Calculated properties

Within r2SCAN, intermetallic Ru5CoAl6 (space group P4/mmm) is found to have an electronic DOS in a window of about ±0.4 eV centered on the Fermi energy of 0.675 states/eV per atom. Within PBEsol, the point defect Se_As (site 3 of 5) in ordered MoP0.75As1.25 (space group Cm) (site fraction 1/15) is found to have an electronic DOS in a window of about ±0.4 eV centered on the Fermi energy of 0.371 states/eV per atom. Within LDA, intermetallic Hf3CdHg2Ga6 (space group C2/m) is found to have an electronic DOS in a window of about ±0.4 eV centered on the Fermi energy of 0.343 states/eV per atom. Within rSCAN, Hf2Si (dihafnium silicide) (space group I4/mcm) is found to have an electronic DOS in a window of about ±0.4 eV centered on the Fermi energy of 0.397 states/eV per atom. The point defect Al_Ta in TaS2 (tantalum disulfide) (space group R-3m) (site fraction 1/8) was studied in LDA, where its electronic DOS in a window of about ±0.4 eV centered on the Fermi energy equals 0.399 states/eV per atom. La14AlSn (space group P4/mmm) was studied in BLYP, where its electronic DOS in a window of about ±0.4 eV centered on the Fermi energy equals 1.397 states/eV per atom. The point defect Pt_Cu in intermetallic SrAgCu (space group I-4m2) (site fraction 1/10) was studied in r2SCAN, where its electronic DOS in a window of about ±0.4 eV centered on the Fermi energy equals 0.376 states/eV per atom. SrCaNiSi3 (space group P-62m) was studied in r2SCAN, where its electronic DOS in a window of about ±0.4 eV centered on the Fermi energy equals 0.313 states/eV per atom and its energy relative to the composition-weighted average of Ca2NiSi3 and Sr2NiSi3 in their P-62m forms equals -18.78 meV/atom. strontium gold germanide (Sr2AuGe3) (space group Fmmm) was studied in rMS-RPBEl, where its electronic DOS in a window of about ±0.4 eV centered on the Fermi energy equals 0.252 states/eV per atom. Within HSE06, the point defect P_N (site 1 of 2) in Ti8N3O (space group C2/m) (site fraction 1/9) is found to have an electronic DOS in a window of about ±0.4 eV centered on the Fermi energy of 0.426 states/eV per atom. The point defect Cl_Br in Ca3Cu2O4Br2 (space group I4/mmm) (10% Cl doping) was studied in TM, where its electronic DOS in a window of about ±0.4 eV centered on the Fermi energy equals 0.143 states/eV per atom. The point defect P_S in ZrS (zirconium monosulfide) (space group P4/nmm) (site fraction 1/16) was studied in r2SCAN+rVV10, where its electronic DOS in a window of about ±0.4 eV centered on the Fermi energy equals 0.559 states/eV per atom. The point defect Rh_Pd⁰ in Y3RhPd2In2Sn (space group Cm) (27-site supercell) was studied in r2SCAN, where its electronic DOS in a window of about ±0.4 eV centered on the Fermi energy equals 0.615 states/eV per atom. Within r2SCAN, Au substituting for Pt (next to 3 Pt and 9 Rh) in Rh7Pt5 (space group C2/m) (10% Au) is found to have an electronic DOS in a window of about ±0.4 eV centered on the Fermi energy of 1.511 states/eV per atom. Within PBEsol, the point defect V_Fe⁰ in intermetallic Ti2FeIr (space group P4/mmm) (32-site supercell) is found to have an electronic DOS in a window of about ±0.4 eV centered on the Fermi energy of 0.781 states/eV per atom, a spin polarisation in the vicinity of the Fermi level of 21.04 %, a net spin magnetization integrated over the cell of 2.582 μ_B and a maximum spin magnetic moment on a single atom of 0.929 μ_B. The point defect V_Al⁰ in intermetallic Ag5Al (space group P4/mmm) (24-site supercell) was studied in AM05 (remark: doubtful), where its electronic DOS in a window of about ±0.4 eV centered on the Fermi energy equals 0.311 states/eV per atom.